DFT results

## rhombohedral molybdenum disulphide, N_S center, Wyckoff position 3a at (0, 0, 0.25), chemical potentials most favourable to the defect
r2SCAN+rVV10 with HSE06 band edges results
formation energy with the Fermi level at midgap: 1.09 eV

## AgGaTeS [Cc], (221) surface, ending in AgGa2Te2S over S, from the bulk band edges
r2SCAN+rVV10 results
electron affinity (EA): 4.46 eV